Computed values

1. tetragonal yttrium bismuth oxide Y$_{2}$BiO$_{2}$ (I4/mmm), ε$_{biax}$ = +1.5% in the (001) plane, all other strains zero: LDA (remark: without LO-TO splitting) top optical phonon 537 cm⁻¹